DFT results

DFT (r2SCAN) run on orthorhombic Cs2ZnSn (space group #63) finished: first-neighbor distance r(Zn–Sn) = 2.58 angstrom, first-neighbor distance r(Cs–Zn) = 3.86 angstrom